## Mo [Im-3m], Mg solute atom at an Mo lattice site, coherent TB on (112),
DFT-r2SCAN results
Bader charge of Mg (on the site nearest the fault plane): 1.56 e
distance from Mg to its nearest atom (on the site nearest the fault plane): 2.778 Å
Bader charge of Mg (far from the fault): 1.56 e
distance from Mg to its nearest atom (far from the fault): 2.776 Å
relaxation volume (far from the fault): 0.8 Å³

## AlRu [Pm-3m], stretched equally in all directions within (110), thickness unconstrained
DFT-r2SCAN results
remark: run without spin, though a magnetic state lies lower at the highest stress; past the first instability in r2SCAN
shortest Al-Al distance (among the unstrained crystal's neighbours, at the highest stress): 3.03 Å
longest Al-Al distance (among the unstrained crystal's neighbours, at the highest stress): 3.31 Å

## L12 SnPd3
PBEsol + Boltzmann transport with electron-phonon scattering results
remark: the same calculation in r2SCAN missed its lab check on Hall coefficients for a constant mean free path
ordinary weak-field Hall coefficient at 295 K (negative if electron-like): 30.1 ×10⁻¹⁰ m³/C
phonon-limited Hall mobility at 295 K: 93 cm²/(V s)

## hexagonal CdSe, interstitial zinc atom
DD-RSH-CAM results
remark: a further charge may be stable; a lower state may be missing; this method missed its lab check
lowest stable charge: 0.00 e